{"compound": "VTe4", "space_group": "P4/mcc, tetragonal", "method": "HSE06", "computed E_gap [eV]": 0.2}